First-principles data

Crystal & Case & Theory & Isotope shift of the harmonic wavenumber (¹⁵N in place of ¹⁴N at the defect's N) [cm-1] & Isotope shift of the harmonic wavenumber (¹⁵N in place of ¹⁴N at an N 1.37 Å from the defect's N) [cm-1] \\
\hline
wurtzite gallium nitride & N(i)-Al(Ga) pair, charge 0, C1 symmetry, local vibrational mode: the highest of 6, mainly a stretch of N-N & r2SCAN meta-GGA & -22.8 & -18.2 \\